Computed values

1. 3C-SiC(100)–Cd interface: r²SCAN with HSE06 band edges (remark: this method failed its lab check) Schottky barrier to the conduction band 0.43 eV, Schottky barrier to the valence band 1.79 eV
2. Pb₃Nb–amorphous ZrO₂ interface: r2SCAN (remark: a learned potential made the glass; this method failed a lab check: effective work function on HfO₂) metal gate effective work function 4.170 eV
3. AlGaAs₂(110)–Pd interface: r2SCAN interfacial energy γ -2.10 J/m²
4. TiAl(101) on Pb-ended PbTiO3(100) (tetragonal perovskite structure): r²SCAN+rVV10 with HSE06 band edges Schottky barrier to the conduction band 0.98 eV
5. monoclinic Pt₃Si(101̄)/CdSb-type ZnAs(010): r²SCAN+rVV10 (remark: this method failed a lab check: work of separation) interface separation energy 2.17 J/m²
6. orthorhombic BaTiO₃(100)/tetragonal Ca₄Sb₂O(001): r²SCAN+rVV10 interface separation energy 1.03 J/m², d_min (film–substrate) 2.31 angstrom, interface dipole (ID) -0.78 eV
7. cubic GaP(110)/monoclinic Pb₂O₃(100): r²SCAN+rVV10 interface separation energy 1.39 J/m², d_min (film–substrate) 1.58 angstrom, interface dipole (ID) 0.14 eV
8. amorphous SiO₂/predominantly crystalline HfO₂ with an oxide layer of 75% scandium and 25% molybdenum: r²SCAN with HSE06's opening (remark: a learned potential made the glass) calculated band gap of the slab 3.527 eV
9. tetragonal CdGeAs₂(100)/tetragonal AgIn₅Se₈(001): r²SCAN+rVV10 interface separation energy 0.63 J/m², d_min (film–substrate) 2.51 angstrom, interface dipole (ID) 0.13 eV
10. cubic PbS(100)/tetragonal Cu₂CdGeSe₄(001) heterojunction: r²SCAN+rVV10 with HSE06 band edges band offset VBM(PbS) − VBM(Cu₂CdGeSe₄) 0.14 eV
11. crystalline NbRu–amorphous ZrO₂ interface, interfacial oxygen 4.5 nm⁻²: r2SCAN (remark: a learned potential made the glass) vacuum work function of the separated metal slab 4.789 eV, unrelaxed work of separation 3.264 J/m²
12. cubic ZrB₁₂(111)/β′-TaRu(111): r²SCAN+rVV10 interface separation energy 5.40 J/m², d_min (film–substrate) 2.05 angstrom, contact potential difference (CPD) 1.56 eV